First-principles data

| Compound | Case | Theory | Remark | Result |
|---|---|---|---|---|
| S in a subsurface interstitial site below the Si-terminated (011) face of RhSi in the MnP structure | b<a<c axes, S at 1.3 atoms per nm², lowest-energy site in the 0–2.15 Å depth range | r2SCAN+rVV10 on rescaled rev-vdW-DF2 geometries | the same calculation in rev-vdW-DF2 missed its lab check on pure metals; metastable, as a structure with a displaced host atom lies over 1 eV lower | absorption energy (S taken from gaseous H2S minus H2, negative if exothermic) 2.96 eV; energy relative to S on the surface 4.00 eV |
| the reaction SiICH3* → SiCH3* + I* on Mo(110) | - | harmonic transition-state theory on RPBE//rev-vdW-DF2 | no saddle, as the path falls straight to the products; a reactant or product has no intact minimum | log10 of the backward rate constant in s⁻¹ (300 °C, per site at unit coverages) -8.8 |